Simulation summary

The (100) surface plane of orthorhombic Li2Se2SiTe in Cmc21, No. 36 (against: water) was studied in r2SCAN+rVV10, where its ionisation potential from a semi-local functional equals 5.61 eV and its electron affinity (semilocal DFT) equals 3.27 eV.
A neutral O vacancy (V_O) in monoclinic Ca3MoO6 in P21/c, No. 14 was studied in DFT (r2SCAN) (remark: unsure), where its change in total supercell magnetisation on introducing a vacancy equals 0.00 μB.
Within DFT (r2SCAN), half-Heusler HfRhAs in F-43m is found to have a ΔH_f of -1.09 eV atom⁻¹.
In2SnO5 in Pnma was studied in hybrid DFT (HSE06), where its total magnetic moment per atom equals 0.00 μB per atom.
Within DFT (r2SCAN), triclinic Ga2Nd2O7Sr in P1, No. 1 is found to have a modulus of rigidity of 78 GPa and a tensile modulus of 202 GPa.
tetragonal N8Sr3 in P4/mmm, No. 123 was studied in r2SCAN+rVV10, where its crystallographic density D_x equals 3.44 g/cm^3, its formation energy with respect to competing phases equals 73 meV/atom and its cohesive energy equals 4.55 eV atom⁻¹.
The (001) surface plane of orthorhombic Au6Cu6Y in Immm, No. 71 was studied in RPBE (remark: on the YAu4 side of (001), nearest to Au and Y), where its ΔE‡(CO2* dissociation, RPBE) equals 1.62 eV, its dissociative adsorption barrier of gas-phase CO2 (RPBE) equals 1.26 eV, its RPBE dissociative adsorption energy of CO2 (adjacent fragments) equals 1.09 eV and its transition-state energy E_TS for dissociative adsorption of CO2 with the RPBE functional equals 1.26 eV.
CaHf4O9 in I-4 was studied in DFT (r2SCAN), where its ΔH_f equals -3.69 eV atom⁻¹.
Na3Sr2Th3F18 in I-43m was studied in DFT (r2SCAN), where its theoretical energy band gap equals 1.66 eV.
Within DFT (r2SCAN), the (110) surface of CaSn2O5 in Cmcm is found to have an ionization energy of 6.37 eV.
A neutral Pd vacancy (V_Pd) in orthorhombic AlPd2Sr2 in Fdd2, No. 43 was studied in DFT (r2SCAN), where its change in total supercell magnetisation on introducing a vacancy equals 0.00 μB.
Within DFT (r2SCAN), monoclinic Cs2HfPtTe4 in P2/m, No. 10 is found to have a theoretical energy band gap of 0.38 eV.
tetragonal DyO4U in I41/amd, No. 141 was studied in DFT (r2SCAN), where its ΔH_f equals -3.78 eV atom⁻¹.
Within HSE06+D3, tetragonal Se2Si in P-4m2, No. 115 is found to have a total magnetic moment per atom of 0.00 μB per atom.
The (021) surface plane of monoclinic B4Co19Si8 in C2, No. 5 was studied in DFT (r2SCAN), where its surface formation energy equals 2.38 J/m².
Within DFT (r2SCAN), monoclinic La3O12SrV4 in Pm, No. 6 is found to have a maximum on-site magnetic moment of 1.29 μB, a volume magnetization μ_0M of 0.00 T, a magnitude of the spin polarisation P at the Fermi energy of 0.00 % and a min(E_non-FM) − E_FM of -19 meV per magnetic atom.
Within DFT (r2SCAN), LT-HfMo2O8 is found to have a modulus of rigidity of 28 GPa and a tensile modulus of 72 GPa.
tetragonal Fe2GeSc in I4/mmm, No. 139 was studied in DFT (r2SCAN), where its bulk modulus equals 105 GPa.
orthorhombic K2O3Re in Immm, No. 71 was studied in DFT-PBEsol, where its crystallographic density D_x equals 4.89 g/cm^3, its formation energy with respect to competing phases equals 126 meV/atom and its total density of states (TDOS) at E_F equals 0.07 per eV per atom.
CoBe2 in Cmmm (compare: elements) was studied in DFT (LDA), where its LDA equilibrium volume equals 7.98 Å^3/atom, its E_f (LDA) equals -0.310 eV atom⁻¹ and its largest atomic magnetic moment in the local density approximation equals 0.00 μB.
tetragonal GeMoSi in I4mm, No. 107 was studied in DFT (r2SCAN), where its bulk modulus equals 196 GPa.
monoclinic CsNb4O10 in C2/m, No. 12 was studied in DFT (r2SCAN), where its crystallographic density D_x equals 4.37 g/cm^3, its formation energy with respect to competing phases equals 77 meV/atom, its cohesive energy equals 6.42 eV atom⁻¹ and its total density of states (TDOS) at E_F equals 0.14 per eV per atom.
Within r2SCAN+rVV10, triclinic CsLi6NaO20Si8 in P-1, No. 2 is found to have a total magnetic moment per atom of 0.00 μB per atom.
Ag5AlTe4 in P1 was studied in r2SCAN+rVV10, where its cell volume per atom equals 26.3 Å^3/atom.
The (001) surface of Bi2Cu4ThO4S4 in I4/mmm was studied in r2SCAN+rVV10, where its WF equals 6.28 eV.
tetragonal Al2Ba2La3O9 in I4/mmm, No. 139 was studied in DFT (r2SCAN), where its modulus of rigidity equals 70 GPa and its tensile modulus equals 176 GPa.
CuPt-type As2GaIn was studied in the study of doping limits (r2SCAN+rVV10, against HSE06's band edges), where its VBM-referenced Fermi energy at the hole-doping limit equals -0.70 eV and its n-type Fermi-level limit below E_C equals -0.90 eV.
monoclinic AsGePt2Se2 in P21, No. 4 was studied in DFT (r2SCAN) (remark: with spin-orbit coupling), where its formation energy with respect to competing phases equals 57 meV/atom.
monoclinic Al2Ca2O7Si in P21, No. 4 was studied in hybrid DFT (HSE06), where its theoretical min. direct gap equals 6.49 eV.
monoclinic CaO6ScSrTa in Pc, No. 7 was studied in DFT (r2SCAN), where its total magnetic moment per atom equals 0.00 μB per atom.
trigonal AgHf4Pd3S24Ti8 in P-31m, No. 162 was studied in DFT (r2SCAN), where its bulk modulus equals 61 GPa.
Within DFT (r2SCAN), the (011) surface of YPt4Cu6Au2 in Immm is found to have a surface formation energy of 1.49 J/m².